compound & space group & case & functional & vacuum work function [eV] \\
\hline
Li2NiMo3N6 & P6322 & (0001) surface & r2SCAN meta-GGA & 3.32 \\
Ni5N & I4/m & (110) surface, no spin & r2SCAN meta-GGA & 4.96 \\
rhombohedral LaCoSi2 & R-3m, No. 166 & (10-17) surface, non-spin-polarized & r2SCAN meta-GGA & 3.40 \\
Nb6BeSn & Pm-3 & (211) surface & r2SCAN meta-GGA & 3.81 \\